Calculated properties

ordered SnS$_{1.75}$Se$_{0.25}$ [P3m1], +4.5% axial strain along [0001] at fixed cross-section by PBE+D3(BJ) → electron band mass 0.40 m_e
RbKMnF$_{4}$ [I4mm] by DFT (r2SCAN) → electron band mass 0.51 m_e
AlScSi2O7 [C2] by DFT-PBE → electron band mass 1.81 m_e
W3MoO12 [I4mm], +2.4% biaxial strain in the (001) plane, other dimensions held by DFT-PBEsol (remark: doubtful: the gap is so narrow that the bands may be inverted) → electron band mass 0.23 m_e
Ga$_{4}$Al$_{2}$P$_{3}$As$_{3}$ [Cm], +3% axial strain along [010] at fixed cross-section by DFT-PBEsol → electron band mass 0.08 m_e
theta-Al$_{2}$O$_{3}$, +0.8% (001) biaxial strain by DFT-PBEsol → electron band mass 0.37 m_e
LuScTa$_{2}$O$_{8}$ [P2], +2.25% axial strain along [001] at fixed cross-section by DFT-PBE (remark: doubtful) → electron band mass 2.48 m_e
Sc$_{3}$Ga$_{2}$AlN$_{6}$ [Cm], constrained to the In$_{3}$Ga$_{2}$AlN$_{6}$ lattice by DFT-PBE → electron band mass 0.29 m_e
AlB$_{3}$As$_{4}$ [P$\bar{4}$3m], (001) biaxial strain, ε$_{∥}$ = -4.5%, ε$_{⊥}$ = 0 by RPBE+D3 → electron band mass 0.31 m_e
Ba2SrTi3O9 [Pm] by DFT-PBE → electron band mass 0.82 m_e
HfWO$_{5}$ [I4mm] by r2SCAN+D3(BJ) → electron band mass 0.48 m_e
BaPbZr$_{2}$O$_{6}$ [Pmm2], -3.6% axial strain along [100] at fixed cross-section by DFT (LDA) → electron band mass 0.65 m_e
Ga$_{6}$Al$_{2}$P$_{7}$As [P3m1] by DFT-PBEsol → electron band mass 0.29 m_e
GeZr$_{2}$TiO$_{8}$ [Pmm2], constrained to the HfZr$_{2}$TiO$_{8}$ lattice by DFT (LDA) → electron band mass 0.53 m_e
MgCdZn$_{2}$O$_{4}$ [Pmm2], -1% (100) biaxial strain by DFT (LDA) → electron band mass 0.17 m_e
MgCdSnGeO$_{6}$ [R3], +2% axial strain along [1$\bar{1}$00] at fixed cross-section by DFT-PBEsol → electron band mass 0.22 m_e